DFT results

Zn3InAlO6 [R3m, rhombohedral]; SevenNet-0 (machine-learned potential); mean atomic volume 12.0 Å3/atom
MgZn2O3 [Cc, monoclinic], -4.5% [001] uniaxial strain; PBEsol; orientationally averaged effective hole mass (harmonic average) 0.757 m_e; strain energy per atom 8.736 meV atom⁻¹; uniaxial stress (tension positive) -4.931 GPa
ordered InSe0.25S0.75 [Pm, monoclinic]; LDA; mean atomic volume 22.9 Å3/atom
K4P3Br3 [Cm, monoclinic]; PET-OMAD-S (machine-learned potential); ΔEf -0.90 eV atom⁻¹
MnPS3 [C2/m], +1.5% uniaxial strain along [010], other dimensions held; rev-vdW-DF2; average electron effective mass 1.81 m_e
6H-SiC [P63mc], started as P63mc; GW (G0W0 from PBE); calculated smallest valence-to-conduction band gap at the same k-point 4.051 eV [measured: SiC (3C, F-43m): smallest direct gap 6.0 eV (298 K)]
ZrTiGe4O12 [C2, monoclinic], sheared by +1.2% between the [001] and [010] axes; rigid-ion Morse (force field); strain energy per atom 0.369 meV atom⁻¹; shear stress component 0.729 GPa
ordered Mg0.5Cd0.5Te [P3m1, trigonal]; r2SCAN; mean atomic volume 34.5 Å3/atom
HfSTe, ultrathin sheet; LDA (remark: doubtful); work function φ 4.89 eV
CsYAl8 [C2/m, monoclinic]; r2SCAN; average DOS within approximately ±0.2 eV of the Fermi level 0.212 states/eV per atom
NbZrTaO6 [P3m1, trigonal]; MS2; average DOS within approximately ±0.2 eV of the Fermi level 0.805 states/eV per atom
Ba3Sn2 [P43212, tetragonal], -1% [001] uniaxial strain; r2SCAN; lattice constant a 6.685 angstrom; unit-cell edge length c 17.88 angstrom; ρ 5.399 g/cm^3; mean distance to the closest neighbouring atom 3.336 angstrom; smallest first-neighbour distance of tin 2.972 angstrom; longest Sn–neighbour distance in the first coordination sphere 2.972 angstrom
PdNi2 [I4/mmm, tetragonal], antiferromagnetic order between adjacent (100) planes; WC (remark: doubtful: it includes the strain energy of another functional's geometry); relative energy E_rel (FM-initialized state taken as zero) 58.79 meV per Ni atom
TiV2NbO8 [Cmmm, orthorhombic]; PBE; ΔEf -2.61 eV atom⁻¹
Ca2Hg2CTe [P-6, hexagonal], with the lattice vectors of Ca2Hg2CSe; PBE; calculated band gap Eg 0.00 eV
YPbPI2 [P-6m2, hexagonal]; r2SCAN+rVV10; ΔEf -0.76 eV atom⁻¹